Formula & Space group & Method & Maximum magnetic moment on an individual atom [μB] & Saturation magnetic polarisation J$_s$ [T] & Absolute value of the spin polarization at E$_F$ [%] & FM stabilisation energy against the most favourable competing order [meV per magnetic atom] \\
\hline
Y$_3$Cm$_2$P$_4$ & R$\bar{3}$m & DFT (r2SCAN) & 6.84 & 0.00 & 0.0 & -21 \\
KCuMnS3 & Cmcm & DFT-PBE & 2.97 & 0.00 & 0.0 & -7 \\